DFT results

crystal & space group & case & functional & computed minimum direct band gap [eV] \\
\hline
ordered Ge₀.₅Si₀.₅O₂ & #69 & at 16 GPa & HSE06@PBE & 6.602 \\